formula; symmetry; system; method; result
MgScAlO4; R3m, no. 160; -; r²SCAN; volume 10.8 A^3/atom
Co3B2; Cmc21, no. 36; -; r²SCAN; enthalpy of formation -0.14 eV per atom
AgInZrTe4; C2/m, no. 12; -; r2SCAN+rVV10; enthalpy of formation -0.57 eV per atom
Fe3TaSe5; C2, no. 5; -; r2SCAN+rVV10; volume 22.1 A^3/atom
NiPd3; P63/mmc, no. 194; -; r²SCAN; "crystallographic density Dx 11.06 g cm⁻³; energy relative to competing phases 58 meV atom⁻¹; E_coh per atom 4.20 eV per atom; total DOS at the Fermi energy 0.83 per eV per atom"
niobium dioxide fluoride; P4mm, no. 99; -; r²SCAN; clamped-ion permittivity ε∞ computed with the r2SCAN functional 3.29
HfGe3; Imma, no. 74; -; r²SCAN; calculated energy band gap 0.00 eV
(CH3Cl)2(Cl2); P-1, no. 2; -; rev-vdW-DF2; total magnetic moment per atom 0.00 μB/atom
MnTiN2; P2/c, no. 13; -; r²SCAN; "maximum on-site magnetic moment 3.91 μB; magnetization 0.00 T; unsigned degree of spin polarisation at EF 0.00 %; energy advantage of parallel spin alignment over the best alternative arrangement -69 meV per magnetic atom"
Er8Lu4C9; I-42d, no. 122; non-spin-polarized; r²SCAN; enthalpy of formation -0.49 eV per atom
LaMnRhO4; P-1, no. 2; -; r2SCAN+U; enthalpy of formation -2.31 eV per atom
BeB9O13(OH)3; P1, no. 1; -; r²SCAN; total magnetic moment per atom 0.00 μB/atom
Nb7V2O9; P4/mmm; -; r²SCAN; "shear modulus 143 GPa; Young's modulus (Y) 358 GPa"
L10 NiPt; P4/mmm, no. 123; -; r²SCAN; "crystallographic density Dx 16.06 g cm⁻³; energy relative to competing phases -14 meV atom⁻¹; E_coh per atom 5.30 eV per atom; total DOS at the Fermi energy 1.01 per eV per atom"
Pt2GaSe5F; Pm, no. 6; -; r2SCAN+rVV10; total magnetic moment per atom 0.00 μB/atom
Ba2VO4; I4/mmm, no. 139; -; r2SCAN+U; total magnetic moment per atom 0.00 μB/atom